{"compound": "rhombohedral BiCd2AcO6", "space_group": "R3, no. 146", "system": "-2.4% biaxial strain parallel to (0001)", "method": "r2SCAN", "mean electron effective mass [electron masses]": 0.29}
{"compound": "monoclinic Li3NbO4 (lithium orthoniobate)", "space_group": "P2/c, no. 13", "method": "HSE06", "lattice constant a [Å]": 5.107, "lattice constant b [Å]": 6.010, "lattice constant c [Å]": 5.095, "density [g/cm³]": 3.984, "mean distance to the nearest neighbour [Å]": 1.980, "β of the conventional cell [°]": 108.7}
{"compound": "orthorhombic GeAsSe", "space_group": "Pnna, no. 52", "system": "(001) plane strained biaxially by +2.25%, remaining dimensions unchanged", "method": "r2SCAN+D3(BJ)", "calculated smallest direct gap [eV]": 1.775}
{"compound": "MnIrO4", "space_group": "P2/m", "system": "-2% biaxial strain in the (100) plane", "method": "rVV10", "net magnetic moment [μB per atom]": 0.37}